Crystal; System; Theory; Remark; Transition level above valence band of GaN (+3/+2) [eV]; Transition level above valence band of GaN (+2/+1) [eV]
F on N's site with added H near the interface of Si3N4 on the polar faces of GaN; 1.2 Å into the GaN from interface 1, the Ga face, (0001), of GaN against Si3N4; HSE06; "one site in one model; a metastable level; its depth differs with its charge; this method missed its lab check"; 2.35; 1.86